Computed values

| crystal | symmetry | experimental value | theory | ΔEf [eV/atom] |
|---|---|---|---|---|
| Sr2Rh3Zn | R-3m | - | DFT (r2SCAN) | -0.36 |
| Ti2AsTe2 | R-3m | - | r2SCAN+D4 | -0.94 |
| lanthanum hexaboride | Pm-3m | formation enthalpy = -400.4 kJ/mol (298 K, solution calorimetry in Pt) | DFT (r2SCAN) | -0.63 |
| Ru2IrB2 | P4/mbm | - | DFT (r2SCAN) | -0.12 |